Simulation summary

formula & system & theory & remark & initial-state O 1s binding-energy shift (relative to its element's mean in the defect-free film) [eV] & initial-state O 1s binding-energy shift (relative to the same atom without the defect) [eV] \\
\hline
a-InGaZnO (In:Ga:Zn = 1:3:2) & O atom (bonded to 1 In, 1 Ga and 1 Zn; 2.72 Å from the defect) at an O vacancy holding two H (charge 0; as two H on metals; the missing O was bonded to 2 In, 1 Ga and 1 Zn; nearest metals In at 1.6 Å, Ga at 1.8 Å, Zn at 2.7 Å, In at 3.3 Å and Ga at 3.8 Å) & r2SCAN & not checked against measurements; a learned potential made the glass; the structure isn't a minimum in HSE06; includes a lasting rearrangement of the glass; with the core hole its sign may differ & -0.06 & 0.05 \\
amorphous InGaZnO4 with a low mass density of 5.24 g cm⁻³ & O atom (bonded to 1 In and 2 Ga; 3.75 Å from the defect) at an O vacancy (charge +2; the missing O was bonded to 1 In and 2 Ga; nearest metals Ga at 1.9 Å, Ga at 2.0 Å, In at 2.6 Å, In at 3.0 Å and Zn at 3.5 Å) & r2SCAN & not checked against measurements; a learned potential made the glass; without the cell's charged background, about 0.2 eV higher per unit of positive charge; with the core hole its sign may differ & 0.16 & 0.14 \\